[r²SCAN+rVV10] (2 1 0)-oriented Ir3ScB surface in #221: surface formation energy = 2.73 J/m^2
[Boltzmann equation in PET-MAD, on a structure that the potential relaxed and DFT didn't] thorium oxytelluride in #129, temperature: 300: directionally averaged lattice contribution to the thermal conductivity at room temperature (MLFF + BTE) = 6.44 W/(m·K), lattice thermal conductivity along the most conductive direction at room temperature from the Boltzmann transport equation with a machine-learned potential = 8.51 W/(m·K), κ_L along the lowest-κ direction at room temperature (MLIP, BTE) = 2.31 W/(m·K), κ_L anisotropy (max/min) at room temperature from the phonon BTE with an ML potential = 3.69, average isotopically pure lattice thermal conductivity at room temperature (BTE, machine-learning potential) = 6.70 W/(m·K), mean frequency-normalised phonon linewidth at room temperature from MLIP-based Boltzmann transport = 1.04 %
[r²SCAN+rVV10] Pb2GeS4 in #4: mean refractive index change per unit pressure = 83.34 10⁻³ per GPa, stress-optical constant C_max = 78.8 per TPa, max. AOFM for longitudinal acoustic waves = 381.23 10⁻¹⁵ s³/kg, maximum Brillouin figure of merit n⁷p²/(ρv) = 6956.7 10⁻⁹ m² s/kg
[r2SCAN meta-GGA] Ti3MnCo4Sn3Sb in P-43m: formation energy = -0.28 eV atom⁻¹
[r2SCAN meta-GGA] Al6Cu3Co in #164: magnetization M = 0.00 μB per atom
[derived from Eliashberg theory (on r²SCAN's linear response, with PBEsol's spin-orbit correction)] W2MoTc in Fm-3m, spin-orbit: if heavy: pair-breaking current density in the absence of defects = 107 MA/cm²
[r²SCAN+U] CoPtO3 in R-3: crystal density = 9.28 g/cm^3, energy relative to the most stable decomposition products = 55 meV atom⁻¹
[r²SCAN+rVV10] PbAs2Te4 in #62: crystal density = 6.76 g/cm^3, energy relative to the most stable decomposition products = 96 meV atom⁻¹, energy of cohesion = 2.80 eV atom⁻¹
[HSE06 hybrid DFT] TlCuThTe3 in Pnma: theoretical E_g (direct) = 1.31 eV, theoretical SOC-corrected band gap = 1.25 eV, crystal density = 8.06 g/cm^3, energy relative to the most stable decomposition products = 46 meV atom⁻¹
[derived from Berry phases for the Born charges (r²SCAN+U)] W3Bi17O33 in #1: maximum principal value of the tungsten Born effective charge tensor = 9.16 e
[HSE06 with independent particles] CsCl2F in R3m, wavelength: 193: HSE06 high-frequency dielectric constant in the independent-particle approximation = 3.04
[r²SCAN+rVV10] RbInBr2 in Pnma: volume per atom = 36.5 Å^3/atom
[r2SCAN meta-GGA] In2Ga2Hf5O16 in C2/m: magnetization M = 0.00 μB per atom
[r²SCAN, from the optical spectrum] MoTi2Zr2 in #166: intraband plasma frequency = 3.60 eV
[r2SCAN meta-GGA] BaSr2As2O8 in #166: bulk modulus K = 87 GPa
[BEEF-vdW] L21 InCu2Dy, compare: mixture: energy of formation ΔE_f at the BEEF-vdW level = -0.343 eV atom⁻¹, BEEF-vdW ensemble standard deviation of the formation energy = 0.034 eV atom⁻¹, ensemble spread of the energy of decomposition into competing phases = 27 meV atom⁻¹, fraction of ensemble samples in which its formation from the competing phases is energetically favourable = 48 %